{"formula": "cubic Ti₆RhAu", "sg": "Pm-3, No. 200", "xc": "r²SCAN", "colour parameter L*": 83, "a*": -2, "CIE b*": 13, "CIELAB chroma": 13}